rev-vdW-DF2 run on trigonal Hg₄SnPb₃S₄ in P3m1, trigonal finished: ΔE_f = -0.33 eV per atom
r²SCAN run on K2CuI in Cmcm finished: volume per atom = 39.6 Å^3/atom
HSE06 run on tetragonal Ba₂RuRhGe₂ in P-4m2, tetragonal, -0.5% strain applied along the [100] axis finished: lowest zone-centre optic mode frequency (negative when imaginary) = 63.79 cm⁻¹
HSE06 run on hexagonal YCd₂ in P6/mmm, hexagonal finished: lowest zone-centre optic mode frequency (negative when imaginary) = 70.84 cm⁻¹
PET-MAD-S 1.6 (machine-learned potential) run on CaPbSO6 in P312 finished: lowest zone-centre optic mode frequency (negative when imaginary) = 88.57 cm⁻¹
PBEsol run on monoclinic Cu₂CrAlO₄ in C2/m, monoclinic finished: ⟨d⟩ from the Al site to its 6 NNs = 1.916 Å
Stillinger-Weber (force field) run on orthorhombic CdZn₂Se₃ in Imm2, orthorhombic, at 4 GPa finished: volume per atom = 22.9 Å^3/atom
HSE06 run on MoIn4 in Im-3m finished: ΔE_f = -0.03 eV per atom
PBEsol run on tetragonal La₃O₄I in P4/mmm, tetragonal finished: G_VRH = 29.07 GPa, isotropic Young's modulus in the Voigt–Reuss–Hill (VRH) scheme = 74.70 GPa, second-order elastic constant C11 = 149.4 GPa, second-order elastic constant C12 = 52.67 GPa, second-order elastic constant C13 = 25.91 GPa
r²SCAN run on tetragonal Nb₃Ru₄Cu in I4/mmm, tetragonal, (001) in-plane biaxial strain of -3.6% (remark: doubtful) finished: DOS within ~0.2 eV of E_F = 0.349 states/eV per atom
HSE06 run on orthorhombic Nb₅Al₃ in Cmmm, orthorhombic, in the unit cell of Nb₅In₃ finished: calculated band gap = 0.00 eV
PET-OMAD-S (machine-learned potential) run on rhombohedral In₄Ga₃P₃As₄ in R3m, rhombohedral (remark: without LO-TO splitting) finished: highest optical phonon frequency at Γ = 350 cm⁻¹